Calculated properties

Calculations on CuGeF6 in R-3 with PBEsol yield a volume of 12 Å³/atom. With SOGGA, we obtain for Sn7Si2C in R3m a volume of 28 Å³/atom.